## BeCd$_2$MgTe$_4$ (P$\bar{4}$2m)
SevenNet-l3i5 (machine-learned potential) results
transverse speed of sound in a polycrystal: 1.727 km/s
elastic Debye temperature: 181.0 K

## Ag$_5$CuNi$_2$ (P2/m)
PET-OMat-S (machine-learned potential) results
transverse speed of sound in a polycrystal: 1.877 km/s
elastic Debye temperature: 253.5 K

## HfTa3In8 (I4/mmm)
MACE-MPA-0 (machine-learned potential) results
transverse speed of sound in a polycrystal: 1.722 km/s
elastic Debye temperature: 206.2 K

## AuCuRb$_2$Se$_2$ (C2/m)
PBEsol results
transverse speed of sound in a polycrystal: 1.188 km/s
elastic Debye temperature: 122.8 K

## Ba$_2$La$_2$O$_2$S$_2$Se (C2/m)
SevenNet-0 (machine-learned potential) results
transverse speed of sound in a polycrystal: 1.963 km/s
elastic Debye temperature: 215.4 K

## Hf3TiGa4Sb4 (I4mm)
PET-OMat-S (machine-learned potential) results
transverse speed of sound in a polycrystal: 1.991 km/s
elastic Debye temperature: 239.9 K

## monoclinic O$_2$Zr
PBEsol results
transverse speed of sound in a polycrystal: 3.934 km/s
elastic Debye temperature: 576.0 K
expt.: O2Zr (phase not stated): transverse speed of sound = 3660 m/s (ceramic, sample density 5.70 g/cm3)

## Bi4Al3GaO12 (P-1)
PBEsol results
transverse speed of sound in a polycrystal: 3.231 km/s
elastic Debye temperature: 481.7 K